With BEEF-vdW on rescaled rev-vdW-DF2 geometries, we obtain for tin substituted for one titanium atom lying 4.2 Å beneath the aluminum-terminated (110) surface of gamma TiAl (indexing convention: 4 atoms per unit cell) (remark: the same calculation in rev-vdW-DF2 missed its lab check on pure metals) an energy change on replacing one titanium atom with tin (source: solid α-tin, sink: solid titanium) of 1.02 eV.
With BEEF-vdW on rescaled rev-vdW-DF2 geometries, we obtain for Ga-substituted PtSi(011) (Si-terminated, one Si → Ga, site depth 3.1 Å) (axes chosen so that b < a < c) (remark: the same calculation in rev-vdW-DF2 missed its lab check on pure metals) a substitution energy of Ga for Si (Ga referenced to gas-phase GaH3 minus 3/2 H2, Si to solid Si) of -1.55 eV and a segregation energy ΔE_seg referenced to a like site 5.1 Å beneath the surface (negative values favour this site) of 0.04 eV.
Calculations on a single Al-for-Mo substitution 0.1 Å deep in the Mo/Si-terminated (110) slab of tetragonal MoSi2 with rev-vdW-DF2 (remark: this method missed its lab check on pure metals) yield a substitution energy of Al for Mo relative to bulk Al and bulk Mo of 0.65 eV and a segregation energy ΔE_seg referenced to a like site 4.6 Å beneath the surface (negative values favour this site) of -2.48 eV.
With RPBE on rescaled rev-vdW-DF2 geometries, we obtain for Sn in place of one Co atom in the top plane of the ferromagnetic Co(0001) surface (remark: the same calculation in rev-vdW-DF2 missed its lab check on pure metals) a substitution energy (Sn taken from solid α-Sn, Co returned to ferromagnetic solid Co) of -1.05 eV and a segregation energy ΔE_seg referenced to a like site 4.0 Å beneath the surface (negative values favour this site) of -1.91 eV.
With RPBE on rescaled rev-vdW-DF2 geometries, we obtain for Ni substituting for one Cu atom at a depth of 4.1 Å in Cu(111) (remark: the same calculation in rev-vdW-DF2 missed its lab check on pure metals) a substitution energy relative to bulk Cu and ferromagnetic bulk Ni of -0.04 eV.
Calculations on Al in place of one Rh atom 0.5 Å below the Si-terminated MnP-type RhSi(011) surface (axes b < a < c) with RPBE on rescaled rev-vdW-DF2 geometries (remark: the same calculation in rev-vdW-DF2 missed its lab check on pure metals) yield a substitution energy of Al for Rh relative to bulk Al and bulk Rh of 1.56 eV and a segregation energy ΔE_seg referenced to a like site 3.3 Å beneath the surface (negative values favour this site) of 0.13 eV.
With BEEF-vdW on rescaled rev-vdW-DF2 geometries, we obtain for the Mo3Si(110) slab with one Ga atom substituted at the Mo site 0.6 Å below its Si-terminated surface (remark: the same calculation in rev-vdW-DF2 missed its lab check on pure metals) a substitution energy of Ga for Mo (Ga referenced to gas-phase GaH3 minus 3/2 H2, Mo to solid Mo) of -0.63 eV and a segregation energy ΔE_seg referenced to a like site 4.1 Å beneath the surface (negative values favour this site) of -0.79 eV.
With RPBE on rescaled rev-vdW-DF2 geometries, we obtain for B in place of one Ir atom 4.4 Å below the Ir(111) surface (B relaxes off the site) (remark: the same calculation in rev-vdW-DF2 missed its lab check on pure metals) a substitution energy of B for Ir (B referenced to gas-phase BH3 minus 3/2 H2, Ir to solid Ir) of 0.73 eV.
With rev-vdW-DF2, we obtain for Si substituting for one Mo atom at a depth of 2.1 Å in Mo(110) (remark: this method missed its lab check on pure metals) a substitution energy of Si for Mo relative to bulk Si and bulk Mo of -0.32 eV and a segregation energy ΔE_seg referenced to a like site 4.4 Å beneath the surface (negative values favour this site) of 0.12 eV.
With RPBE on rescaled rev-vdW-DF2 geometries, we obtain for Ru-substituted ScSi(010) (Sc-terminated, one Sc → Ru, site depth 4.8 Å) (axes c < a < b) (remark: the same calculation in rev-vdW-DF2 missed its lab check on pure metals; run without spin, though it may be magnetic) a substitution energy of Ru for Sc relative to bulk Ru and bulk Sc of 1.66 eV.
Calculations on Cu in place of one Si atom in the top plane of the Ni/Si-terminated NiSi(010) surface (axes b < a < c) with r2SCAN+rVV10 on rescaled rev-vdW-DF2 geometries (remark: the same calculation in rev-vdW-DF2 missed its lab check on pure metals) yield a substitution energy of Cu for Si relative to bulk Cu and bulk Si of 1.02 eV and a segregation energy ΔE_seg referenced to a like site 5.0 Å beneath the surface (negative values favour this site) of -0.29 eV.
With BEEF-vdW on rescaled rev-vdW-DF2 geometries, we obtain for Ge-substituted NiSi2(111) (Si-terminated, one Si → Ge, site depth 1.4 Å) (remark: the same calculation in rev-vdW-DF2 missed its lab check on pure metals) a substitution energy of Ge for Si relative to bulk Ge and bulk Si of 0.57 eV and a segregation energy ΔE_seg referenced to a like site 4.6 Å beneath the surface (negative values favour this site) of 0.12 eV.